Simulation summary

V$_7$Co [I4/mmm, tetragonal] by MACE-MPA-0 (machine-learned potential) => lowest Γ-point phonon frequency excluding acoustic modes (imaginary reported as negative) 140.6 cm^-1
Mg$_2$Cr$_2$O$_7$(1 1 0) surface [C2/m, monoclinic], 9.9 Å film by LDA => maximum spin magnetic moment on a single atom 1.723 μ_B
Co$_2$Ni$_2$PdSi$_{10}$ [Imm2, orthorhombic] by revTPSS (remark: doubtful: it includes the strain energy of another functional's geometry) => formation energy from the elements -0.5 eV/atom
YCu$_3$Ga$_2$ [Cmmm, orthorhombic], neutral point defect V$_\text{Ga}$, 36-atom cell by HISS => density of states N(E) averaged over approximately E$_F$ ± 0.4 eV 0.309 states/eV per atom
MgMnCr$_4$Se$_8$ [I$\bar{4}$m2, tetragonal] by PBEsol+DMFT => largest persistent d-electron local moment in the paramagnet 4.749 μ_B, maximum equal-time d-shell moment 4.777 μ_B
GaAlSSe$_2$(0 1 0) surface [Cc, monoclinic], 23.0 Å film by PBEsol+D3(BJ) => ionization potential (IP) 5.7 eV
RhPd$_3$ [Pm$\bar{3}$m, cubic], neutral point defect V$_\text{Rh}$, 32-atom cell, Rh-rich by r2SCAN+SOC => energy of formation 1.0 eV
GeScBiTe$_4$ [I$\bar{4}$m2, tetragonal] by SCAN (remark: doubtful: it includes the strain energy of another functional's geometry) => formation energy from the elements -0.4 eV/atom
Ti$_2$WCo$_3$Ge$_3$ [Amm2, orthorhombic] by PBEsol+DMFT => largest persistent d-electron local moment in the paramagnet 0.290 μ_B, maximum equal-time d-shell moment 1.613 μ_B, mass enhancement factor 1.375
Ir2Ni8Zn [C2/m], (100) surface, 12.2 Å film by PBEsol => electron work function 4.9 eV
RhCo$_8$S$_8$ [I4/mmm, tetragonal], point defect Zn$_\text{Co}$, 1 in 16 by PBEsol => substitutional energy 1.3 eV
Sc$_3$Ru$_2$Cu [P4/mmm, tetragonal] by TASK => density of states N(E) averaged over approximately E$_F$ ± 0.4 eV 0.488 states/eV per atom
MgZn$_2$O$_3$(10$\bar{1}$0) surface [P$\bar{3}$m1, trigonal], 7.8 Å film by LDA => CBM depth below vacuum 5.0 eV
SnS2 [I-42d] by r²SCAN => formation energy from the elements -0.4 eV/atom; vs measured: SnS2 (berndtite, P-3m1): formation enthalpy = -149.8 kJ/mol (298 K)
InGeTe$_3$ [P$\bar{3}$1m, trigonal] by r²SCAN (remark: doubtful: it includes the strain energy of another functional's geometry) => formation energy from the elements -0.3 eV/atom
ordered Cs$_{1.5}$Rb$_{0.5}$K$_{0.5}$Na$_{0.5}$As [P3m1, trigonal] by HSE06 => formation energy from the elements -0.3 eV/atom
LiPVO$_4$F [P$\bar{1}$, triclinic], point defect Mo$_\text{V}$ (site 1 of 2), 25% Mo by r²SCAN (remark: doubtful: differences from other cells or methods may come from unequal k-meshes, smearings or other settings) => maximum spin magnetic moment on a single atom 1.943 μ_B
MgPbSnSe3 [P3m1], (11-20) surface, 6.2 Å film by revTPSS => CBM depth below vacuum 4.0 eV
V$_3$Mo(0 1 0) surface [Cmcm, orthorhombic], 8.4 Å film by PBEsol => electron work function 4.7 eV
W4Mo2C3 [Cm], (010) surface, 9.0 Å film by PBEsol => γ$_{surf}$ 3.5 J m⁻²
BaPb$_3$, thin film exposing the (0001) face, about 14 Å thick, with In for the outermost Pb by HSE06 => computed band gap 0.0 eV
KRhSe2 [R3m], (11-20) surface, 7.7 Å film by r²SCAN => mean nearest-neighbor separation 2.609 Å, slab thickness between the outermost nuclei 6.775 Å, shortest nearest-neighbor distance 2.369 Å
Co$_4$Ga$_3$Ge(1 1 0) surface [P4/mmm, tetragonal], 4.0 Å film by HSE12 (remark: doubtful: it includes the strain energy of another functional's geometry) => γ$_{surf}$ 0.5 J m⁻²
WTi$_7$Si$_5$Ge$_3$ [Pm, monoclinic], neutral point defect V$_\text{Si}$ (site 2 of 5), 32-atom cell, from the pure elements by PET-OMat-S (machine-learned potential) => energy of formation 1.9 eV